Simulation summary

compound & symmetry & system & method & remark & result \\
\hline
CuGaTe$_2$ & R3m & phosphorus atom occupying a tellurium lattice site (next to 1 Cu and 3 Ga), 12.5% P-doped & revPBE & doubtful: the average over energy may be far from the value at the Fermi level itself, and can even change the other way & DOS near E$_F$ (about ±0.4 eV) 0.186 states/eV per atom \\
1T-PtSe2 & P-3m1 & sheet, 1 layer & PBE+D3(BJ) & - & ⟨d$_{NN}$⟩ 2.517 Å; vertical distance between the top and bottom atoms 2.650 Å; cell parameter a 3.706 Å \\
CoFe & Cmmm & (010) surface, 4.0 Å film & PBEsol & - & ⟨d$_{NN}$⟩ 2.353 Å; film thickness measured between the outermost atomic centers 2.023 Å; smallest interatomic separation 2.294 Å \\
Ga$_2$AlPAs$_2$(010) surface & Imm2 & slab thickness = 17.8 Å & LDA & - & E$_{vac}$ − E$_{CBM}$ 4.40 eV \\
Ti2MoAl & Fm-3m & neutral Mo-on-Ti antisite, 32-atom cell, from the pure elements & PBEsol & - & formation enthalpy 0.40 eV \\
Ga$_2$Al$_2$N$_2$AsP & P2 & - & PBE+D3(BJ) & doubtful & DOS near E$_F$ (about ±0.4 eV) 0.082 states/eV per atom \\
ordered Zn$_{0.5}$Cd$_{0.5}$S & Cm & - & PBE & - & calculated energy gap 1.47 eV \\
PbSn4Se5 & I4/mmm & - & PBE & - & B$_0$ 48 GPa \\
Nb$_3$AlCN$_3$ & Pmm2 & boron atom occupying a carbon lattice site, 1 in every 4 substituted & optB88-vdW & doubtful: it includes the strain energy of another functional's geometry & substitution energy E$_{sub}$ 0.67 eV \\
In$_4$Al$_2$PAs$_5$ & Cm & - & PBEsol & - & heat of formation -0.27 eV atom⁻¹ \\
CdCl2 & R-3m & sheet, 1 layer & PBEsol+D3 & - & ionization potential 7.76 eV \\
Mn$_2$AlB$_2$ MAB phase & - & molybdenum atom occupying a manganese lattice site, 1 in every 10 substituted & PBEsol & - & cell parameter a 2.888 Å; b lattice parameter 11.05 Å; cell parameter along the c axis 2.848 Å; mean distance between the dopant and its 6 nearest neighbours 2.220 Å; ΔV$_{atom}$/V$_{atom}$ 2.972 % \\